LC-ωPBE-D3(BJ)/SMD//B3LYP-D4 gives the aqueous cleavage of the Si-H bond of Si-H at a corner of a ten-atom cage cut from silicon and capped with H, as on a (111) face (a cluster model of silicon) by HF2⁻ with NH4⁺ (3 extra explicit H2O, [preassociated etchant] = 1 M, direct route, no adduct) (remark: this method missed its lab check; the change with temperature is unreliable) a base-10 logarithm of the per-bond Eyring rate in s⁻¹ at 80 °C and a pre-associated etchant concentration of 1 mol L⁻¹ of -8.7.
LC-ωPBE-D3(BJ)/SMD//B3LYP-D4 predicts that the aqueous-phase hydrolysis of the Si-C linkage by H$_{3}$O⁺ in the Si(OH)$_{3}$-CH$_{3}$ cluster representing a low-κ organosilicate dielectric (dissociative reaction path, 1 M etchant, 6 added explicit waters) (remark: this method missed its lab check; the change with temperature is unreliable; probably too high, as the hydronium must stay beside the bond) has a common logarithm of the transition-state theory (TST) rate per bond per second in 1 molar etchant at 80 °C of -14.7 and a common logarithm of the transition-state theory (TST) rate per bond per second in 1 molar etchant at 160 °C of -11.4.
ωB97M-V/C-PCM//B3LYP-D4 predicts that Ge–Ge bond scission in the Ge model cluster GeH$_{2}$(GeH$_{3}$)–GeH$_{3}$ by F⁻(aq) (2 extra explicit H2O, [etchant] = 1 M, direct route, no adduct) (remark: this method missed its lab check; the change with temperature is unreliable; ωB97M-V's barriers for Ge and SiGe are far above those from measured etch rates) has a common logarithm of the transition-state theory (TST) rate per bond per second in 1 molar etchant at 80 °C of -8.5.
ωB97M-V/C-PCM//B3LYP-D4 gives the aqueous oxidation of the Si-Si bond of SiH(OH)-SiH2 in the ring SiH(OH)(SiH2)3 (a cluster model of amorphous silicon) by H2O2 (3 further explicit waters, etchant at 1 mol/L, multistep oxidation) (remark: this method missed its lab check; the change with temperature is unreliable) a common logarithm of the transition-state theory (TST) rate per bond per second in 1 molar etchant at 80 °C of -1.5.
LC-ωPBE-D3(BJ)/SMD//B3LYP-D4 gives the aqueous cleavage of the Si-Si bond of Si(OH)2-Si on an edge of a ten-atom cage cut from silicon and capped with H, as on a (100) face (a cluster model of silicon) by acid hydrolysis with H3O⁺ (3 extra explicit H2O, [etchant] = 1 M, direct route, no adduct) (remark: this method missed its lab check; the change with temperature is unreliable; probably too high, as the hydronium must stay beside the bond) a common logarithm of the transition-state theory (TST) rate per bond per second in 1 molar etchant at 80 °C of -9.1 and a common logarithm of the transition-state theory (TST) rate per bond per second in 1 molar etchant at 160 °C of -7.2.
LC-ωPBE-D3(BJ)/SMD//B3LYP-D4 gives neutral aqueous hydrolysis of Si(OH)$_{2}$F–OSi(OH)$_{3}$ (a cluster mimicking SiO$_{2}$) at the Si–O bond (microsolvated with 1 extra H2O, in neat H2O, associative (via adduct)) (remark: this method missed its lab check; the change with temperature is unreliable) a log10(k$_{Eyring}$/s⁻¹) per bond at 80 °C in pure water of 0.0 and a log10(k$_{Eyring}$/s⁻¹) per bond at 160 °C in pure water of 0.6.
r2SCAN-D4/SMD//B3LYP-D4 predicts that the reaction Sn(OH)$_{3}$-OSn(OH)$_{2}$CH$_{3}$ + HCl (aqueous Sn–O cleavage, tin-oxo resist cluster model) (reactants plus 3 explicit H2O, preformed etchant complex conc. 1 M, incoming group attaches to the metal first) (remark: this method missed its lab check; the metal has fewer neighbors than in many solids, so may react far more easily than its film; the metal may hold too few waters; ωB97M-V's barriers on metals are below measured ones; forms with a further bridge, which can be much lower, were left out) has a base-10 logarithm of the per-bond Eyring rate in s⁻¹ at 25 °C and a pre-associated etchant concentration of 1 mol L⁻¹ of 6.9.
PBE0-D3(BJ)/SMD//B3LYP-D4 gives the reaction Si(CH$_{2}$SiH$_{3}$)(OH)$_{2}$-NHSiH$_{3}$ + HF + HCl (aq, Si-N cleavage, SiCN cluster model) (associative route in 1 M pre-associated etchant with 3 extra explicit solvent waters) (remark: this method missed its lab check; the change with temperature is unreliable; ωB97M-V's Si-N barriers are far below those from measured etch rates) a base-10 logarithm of the per-bond Eyring rate in s⁻¹ at 80 °C and a pre-associated etchant concentration of 1 mol L⁻¹ of 6.9.
r2SCAN-D4/SMD//B3LYP-D4 gives the splitting of the SiH$_{2}$-Si bond by NH$_{2}$O⁻ at a (100)-type edge atom of a water-solvated ten-atom silicon cage with dangling bonds saturated by hydrogen (extra explicit waters: 3, etchant: 1 M, mechanism: associative) (remark: this method missed its lab check; the change with temperature is unreliable) a common logarithm of the transition-state theory (TST) rate per bond per second in 1 molar etchant at 80 °C of 3.5.
LC-ωPBE-D3(BJ)/SMD//B3LYP-D4 gives the aqueous oxidation of the Si-H bond of Si-H on the dimer of a nine-atom cage cut from Si(100) and capped with H (a cluster model of silicon) by H2O2 with HCl (one-step oxidation by 1 molar preassociated etchant with 3 added explicit waters) (remark: this method missed its lab check; the change with temperature is unreliable) a base-10 logarithm of the per-bond Eyring rate in s⁻¹ at 80 °C and a pre-associated etchant concentration of 1 mol L⁻¹ of -11.4.
LC-ωPBE-D3(BJ)/SMD//B3LYP-D4 gives neutral aqueous hydrolysis of Ge(SiH$_{3}$)(OH)$_{2}$–SiH$_{3}$ (a cluster mimicking SiGe) at the Ge–Si bond (neat H₂O, direct path not via an adduct, 2 added explicit H₂O) (remark: this method missed its lab check; the change with temperature is unreliable; ωB97M-V's barriers for Ge and SiGe are far above those from measured etch rates) a log10(k$_{Eyring}$/s⁻¹) per bond at 80 °C in pure water of -14.6 and a log10(k$_{Eyring}$/s⁻¹) per bond at 160 °C in pure water of -11.0.
LC-ωPBE-D3(BJ)/SMD//B3LYP-D4 predicts that the aqueous cleavage of the Si-O bond of Si(CH3)2-O in the ring Si(CH3)2O(SiH2O) (a cluster model of a low-k organosilicate) by water (helped by H3PO4) (extra explicit waters: 3, etchant: 1 M, mechanism: associative) (remark: this method missed its lab check; the change with temperature is unreliable) has a common logarithm of the transition-state theory (TST) rate per bond per second in 1 molar etchant at 80 °C of 4.8 and a common logarithm of the transition-state theory (TST) rate per bond per second in 1 molar etchant at 160 °C of 4.4.